DFT results

[B3LYP-D4/C-PCM] second saddle point along the reaction path for V–O bond rupture by HF in water-solvated VO(OH)₂-OVO(OH)₂ (cluster model for V₂O₅), 3 further explicit waters, etchant at 1 mol/L, a path on which the metal first binds the new group; at this point: H transfer: V–O(leaving group) distance = 1.864 Å, imag. freq. (abs. value) = 416 1/cm